When an In atom (bonded to 5 O; 3.36 Å from the defect) at an O vacancy (charge +2; the missing O was bonded to 3 In and 1 Ga; nearest metals In at 2.2 Å, In at 2.3 Å, Ga at 2.3 Å, In at 2.7 Å and In at 3.4 Å) in amorphous InGaZnO4 (cooled at 270 K/ps) is calculated with r2SCAN (remark: such values missed their lab check, which had only other elements; a learned potential made the glass; the structure isn't a minimum in HSE06; the sign means little, as η is near 1), the C_Q(¹¹⁵In) is -251 MHz and the electric-field-gradient (EFG) asymmetry η is 0.98.